Ti₃TeSe₅ in P31m
functional: r2SCAN+D3(BJ)
DOS within ~0.2 eV of E_F: 0.288 states/eV per atom

orthorhombic ZnGeN2 in Pna21
functional: r2SCAN+D3(BJ)-ATM
remark: doubtful: it includes the strain energy of another functional's geometry
formation energy from the elements: -0.37 eV atom⁻¹

Si2C3 in I-4m2
functional: DFT (PBEsol)
formation energy from the elements: 0.07 eV atom⁻¹

GeSi₃ in P3̄m1
functional: revTPSS
calculated energy band gap: 0.33 eV

Sn₂Be₂PAs₃ in C2, biaxially strained by +3% in the (001) plane
functional: r2SCAN meta-GGA
lowest optical phonon frequency at Γ (imaginary shown as negative): 89.90 cm⁻¹

ilmenite-type magnesium metagermanate in R3̄, uniaxial strain ∥ [0001]: -2%
functional: DFT (PBEsol)
strain energy per atom: 3.230 meV per atom
uniaxial stress (tension positive): -5.280 GPa

CuPdSc₂ in P4/mmm
functional: optB88-vdW
remark: without LO-TO splitting
ω_max(Γ): 251 cm⁻¹

Pb₃BeSTe₃ in R3m
functional: PET-OMat-S (machine-learned potential)
atomic volume: 35.0 Å3/atom

Cu₂PdSr in R3̄m
functional: DFT (PBEsol)
intrinsic resistivity at 300 K: 9.0 μΩ-cm

Ta₂Nb₂CN₃ in P3m1, constrained to the Nb₂Mo₂CN₃ lattice
functional: r2SCAN meta-GGA
DOS within ~0.2 eV of E_F: 0.460 states/eV per atom

SnSiO₄ in Cmmm, shear strain of +3% between the [001] and [010] directions
functional: DFT (PBEsol)
remark: without LO-TO splitting
ω_max(Γ): 827 cm⁻¹

Sc₄Dy in I4/mmm
functional: MACE-MPA-0 (machine-learned potential)
remark: without LO-TO splitting
ω_max(Γ): 197 cm⁻¹